Computed values

Crystal; System; Theory; Remark; Result
aqueous reaction between HF and SiF3-H that breaks the Si–H bond; explicit solvation by 3 further H2O, 1 mol dm⁻³ etchant, by an associative mechanism; ωB97M-V/C-PCM//B3LYP-D4; "this method missed its lab check; in ωB97M-V/SMD it lies below a neighboring minimum, so is no barrier from that side"; Gibbs energy of the first transition state relative to the separated reactants (Si-F forms and 2 H transfers, 25 °C) 32.1 kJ/mol
aqueous-phase scission of the germanium–oxygen bond in GeF3-OGe(OH)3 (a molecular model for GeO2) by HCl; reactants plus 3 explicit H2O, preformed etchant complex conc. 1 M, associative mechanism; ωB97M-V/SMD//B3LYP-D4; "this method missed its lab check; no saddle was found, so a constrained structure stands in for it"; Gibbs energy of the first transition state relative to the separated reactants (Ge-O forms, 25 °C) 13.8 kJ/mol
the aqueous cleavage of the Ti-N bond of Ti(NH2)3-NHTi(NH2)3 (a cluster model of a nitrogen-rich nitride of Ti) by H3PO4; 3 further explicit waters, etchant at 1 mol/L, a path on which the metal first binds the new group; ωB97M-V/C-PCM//B3LYP-D4; "this method missed its lab check; in ωB97M-V/SMD it lies below a neighboring minimum, so is no barrier from that side; includes the metal's uptake of water; the metal may hold too few waters; forms with a further bridge, which can be much lower, were left out"; Gibbs energy of the first transition state relative to the separated reactants (Ti-O forms, 25 °C) -349.5 kJ/mol
aqueous-phase reaction of HF with SiH2(OH)-SiH3 (Si cluster model) that breaks the Si-Si bond; explicit solvation by 3 further H2O, 1 mol dm⁻³ etchant, by an associative mechanism; DLPNO-CCSD(T)/CBS//B3LYP-D4 plus ωB97M-V/SMD solvation; "this method missed its lab check; in ωB97M-V/SMD it lies below a neighboring minimum, so is no barrier from that side"; "Gibbs energy of the first transition state relative to the separated reactants (Si-F forms and 2 H transfers, 25 °C) 70.9 kJ/mol; Gibbs energy of the third transition state relative to the separated reactants (3 H transfers, 25 °C) 82.5 kJ/mol"
the aqueous cleavage of the Si-N bond of Si(NHSiH3)2(OH)-NHSiH3 (a cluster model of silicon nitride) by H3PO4; 3 further explicit waters, etchant at 1 mol/L, associative path; LC-ωPBE-D3(BJ)/SMD//B3LYP-D4; "this method missed its lab check; the vibrations don't confirm a saddle"; Gibbs energy of the first transition state relative to the separated reactants (Si-O forms, 25 °C) 42.0 kJ/mol
Si-F scission by OH⁻ (aq., Si(SiH3)3-F cluster for post-halogen-etch Si); explicit solvation by 4 further H2O, 1 mol dm⁻³ etchant, by an associative mechanism; LC-ωPBE-D3(BJ)/SMD//B3LYP-D4; "this method missed its lab check; in ωB97M-V/SMD it lies below a neighboring minimum, so is no barrier from that side"; Gibbs energy of the first transition state relative to the separated reactants (Si-O forms and H transfer, 25 °C) 15.5 kJ/mol
Si–Ge bond oxidation in SiH(OH)2-GeH3 (SiGe cluster model) by aqueous H2O2; 3 extra explicit H2O, [etchant] = 1 M, multistep oxidation pathway; r²SCAN-D4/SMD//B3LYP-D4; "this method missed its lab check; in ωB97M-V/SMD it lies below a neighboring minimum, so is no barrier from that side"; "Gibbs energy of the first transition state relative to the separated reactants (Si-O forms and H transfer, 25 °C) 59.0 kJ/mol; Gibbs energy of the second transition state relative to the separated reactants (2 H transfers, 25 °C) 52.7 kJ/mol"
oxidation of a model Si(100) site by H2O2 in water (Si-Si bond of SiH2-Si, edge of a Si10 cage with H caps); 3 extra explicit H2O, [etchant] = 1 M, multistep oxidation pathway; ωB97M-V/SMD//B3LYP-D4; "this method missed its lab check; in ωB97M-V/SMD it lies below a neighboring minimum, so is no barrier from that side"; Gibbs energy of the first transition state relative to the separated reactants (Si-O forms and 2 H transfers, 25 °C) 102.9 kJ/mol
Si-N bond-breaking reaction between the SiON model cluster Si(NHSiH3)(OSiH3)(OH)-NHSiH3 and water in aqueous solution; pure water, 3 explicit water molecules added, via the associative pathway; PBE0-D3(BJ)/SMD//B3LYP-D4; "this method missed its lab check; in ωB97M-V/SMD it lies below a neighboring minimum, so is no barrier from that side"; "Gibbs energy of the first transition state relative to the separated reactants (Si-O forms and 2 H transfers, 25 °C) 77.5 kJ/mol; Gibbs energy of the second transition state relative to the separated reactants (H transfer, 25 °C) 75.2 kJ/mol; Gibbs energy of the third transition state relative to the separated reactants (Si-N breaks, 25 °C) 28.8 kJ/mol"
aqueous cleavage of the Ge-Ge bond of GeH3-GeH3 (a cluster model of germanium) by water; in neat water with 3 additional explicit waters, direct route without adduct formation; ωB97M-V/SMD//B3LYP-D4; "this method missed its lab check; no saddle was found, so a constrained structure stands in for it"; Gibbs energy of the first transition state relative to the separated reactants (Ge-O forms and Ge-Ge breaks, 25 °C) 165.8 kJ/mol
reaction of the silicon oxynitride model cluster SiF3-OSi(NH2)3 with HF in water to break the Si–O bond; explicit solvation by 3 further H2O, 1 mol dm⁻³ etchant, by an associative mechanism; ωB97M-V/SMD//B3LYP-D4; "this method missed its lab check; no saddle was found, so a constrained structure stands in for it; in ωB97M-V/SMD it lies below a neighboring minimum, so is no barrier from that side"; Gibbs energy of the first transition state relative to the separated reactants (Si-O forms, 25 °C) 10.1 kJ/mol
the aqueous cleavage of the Si-H bond of SiF3-H by F⁻; 3 further explicit waters, etchant at 1 mol/L, associative path; ωB97M-V/C-PCM//B3LYP-D4; "this method missed its lab check; no saddle was found, so a constrained structure stands in for it"; Gibbs energy of the first transition state relative to the separated reactants (Si-F forms, 25 °C) 35.6 kJ/mol
wet-etch reaction in which liquid water breaks the Ge-Ge bond of germanium modeled as a Ge(GeH3)2(OH)-GeH3 cluster; in neat water with 3 additional explicit waters, direct route without adduct formation; ωB97M-V/SMD//B3LYP-D4; "this method missed its lab check; no saddle was found, so a constrained structure stands in for it"; Gibbs energy of the first transition state relative to the separated reactants (Ge-O forms and Ge-Ge breaks, 25 °C) 142.4 kJ/mol
Ga–P bond oxidation in Ga(OH)2(H2O)-PH2 (GaP cluster model) by aqueous Br2; 3 extra explicit H2O, [etchant] = 1 M, multistep oxidation pathway; PBE0-D3(BJ)/SMD//B3LYP-D4; "this method missed its lab check; no saddle was found, so a constrained structure stands in for it; in ωB97M-V/SMD it lies below a neighboring minimum, so is no barrier from that side; includes the metal's uptake of water; the metal may hold too few waters"; Gibbs energy of the first transition state relative to the separated reactants (P-Br forms and Br-Br breaks, 25 °C) -0.8 kJ/mol
the aqueous cleavage of the Si-F bond of Si(SiH3)3-F (a cluster model of silicon after a halogen's etch) by water; 6 further explicit waters, in pure water, associative path; r²SCAN-D4/SMD//B3LYP-D4; "this method missed its lab check; no saddle was found, so a constrained structure stands in for it"; Gibbs energy of the first transition state relative to the separated reactants (Si-O forms, 25 °C) 33.8 kJ/mol
wet chemical oxidation of the Si-Si bond of Si(OH)3-SiH3 (Si cluster model) with aqueous H2O2; 6 extra explicit H2O, [etchant] = 1 M, multistep oxidation pathway; PBE0-D3(BJ)/SMD//B3LYP-D4; "this method missed its lab check; in ωB97M-V/SMD it lies below a neighboring minimum, so is no barrier from that side"; Gibbs energy of the first transition state relative to the separated reactants (Si-O forms and H transfer, 25 °C) 65.7 kJ/mol
the aqueous cleavage of the Si-H bond of Si(OH)F2-H by HF2⁻; 3 further explicit waters, etchant at 1 mol/L, associative path; ωB97M-V/SMD//B3LYP-D4; "this method missed its lab check; in ωB97M-V/SMD it lies below a neighboring minimum, so is no barrier from that side"; Gibbs energy of the first transition state relative to the separated reactants (Si-F forms, 25 °C) 16.1 kJ/mol
aqueous oxidation of the Si-Sb bond of SiH2(OH)-SbH2 (a cluster model of antimony-doped silicon) by H2O2; 3 extra explicit H2O, [etchant] = 1 M, multistep oxidation pathway; r²SCAN-D4/SMD//B3LYP-D4; "this method missed its lab check; in ωB97M-V/SMD it lies below a neighboring minimum, so is no barrier from that side"; Gibbs energy of the first transition state relative to the separated reactants (Si-O forms and H transfer, 25 °C) 58.3 kJ/mol
the aqueous cleavage of the As-O bond of As(OH)2-OAs(OH)2 (a cluster model of the native oxide of a III-V compound of As) by acid hydrolysis with H3O⁺; 3 further explicit waters, etchant at 1 mol/L, associative path; LC-ωPBE-D3(BJ)/SMD//B3LYP-D4; "this method missed its lab check; in ωB97M-V/SMD it lies below a neighboring minimum, so is no barrier from that side; probably too high, as the hydronium must stay beside the bond"; "Gibbs energy of the first transition state relative to the separated reactants (As-O forms, 25 °C) 64.9 kJ/mol; Gibbs energy of the second transition state relative to the separated reactants (As-O breaks and H transfer, 25 °C) 59.5 kJ/mol"
OH⁻-induced splitting of Ga(OH)2(H2O)-AsH2 (GaAs model cluster) at its Ga–As bond under aqueous conditions; hydrolytic pathway, 1 M etchant, 4 added explicit waters; ωB97M-V/C-PCM//B3LYP-D4; "this method missed its lab check; no saddle was found, so a constrained structure stands in for it; includes the metal's uptake of water; the metal may hold too few waters"; Gibbs energy of the first transition state relative to the separated reactants (Ga-O forms and Ga-As breaks, 25 °C) 12.5 kJ/mol
GeHF2-SiH3 + HO2⁻ reaction in aqueous solution (Ge–Si bond oxidation, SiGe cluster model); 3 extra explicit H2O, [etchant] = 1 M, multistep oxidation pathway; LC-ωPBE-D3(BJ)/SMD//B3LYP-D4; "this method missed its lab check; no saddle was found, so a constrained structure stands in for it"; Gibbs energy of the first transition state relative to the separated reactants (Ge-O forms, 25 °C) 21.6 kJ/mol
the aqueous oxidation of the Si-H bond of Si(OSiH3)3-H (a cluster model of silicon's native oxide) by H2O2; 3 further explicit waters, etchant at 1 mol/L, multistep oxidation; ωB97M-V/SMD//B3LYP-D4; "this method missed its lab check; in ωB97M-V/SMD it lies below a neighboring minimum, so is no barrier from that side"; Gibbs energy of the first transition state relative to the separated reactants (Si-O forms and 2 H transfers, 25 °C) 81.5 kJ/mol
aqueous-phase Zr–O bond scission in the ZrO2 cluster model Zr(OH)3-OZr(OH)3 by HO2⁻ without O–O cleavage in the anion; pathway with the entering group first bound to the metal, at 1 M etchant with 3 more explicit waters; r²SCAN-D4/SMD//B3LYP-D4; "this method missed its lab check; no saddle was found, so a constrained structure stands in for it; includes the metal's uptake of water; the metal may hold too few waters; forms with a further bridge, which can be much lower, were left out"; Gibbs energy of the first transition state relative to the separated reactants (Zr-O forms, 25 °C) -65.3 kJ/mol
the aqueous cleavage of the Si-H bond of SiH(GeH3)2-H (a cluster model of SiGe) by HF; 3 further explicit waters, etchant at 1 mol/L, associative path; r²SCAN-D4/SMD//B3LYP-D4; "this method missed its lab check; in ωB97M-V/SMD it lies below a neighboring minimum, so is no barrier from that side"; Gibbs energy of the first transition state relative to the separated reactants (Si-F forms and 2 H transfers, 25 °C) 66.3 kJ/mol